First-principles data

According to PBEsol on HSE06 geometries, Sb_La in hexagonal lanthanum(III) oxide (space group P3̄m1, trigonal) (charge +1, spin 1/2, about C3v symmetry, nucleus: La with 7 O at 2.38 to 2.78 Å, 5.3 Å from the atom with the most spin, mean of 3 alike) (remark: this charge is never the stable one; the isotropic part lacks core polarization) has an isotropic hyperfine constant a_iso of ¹³⁹La of 10.8 MHz and an axial component T of the ¹³⁹La A-tensor (A∥ = a_iso + 2T) of 0.35 MHz.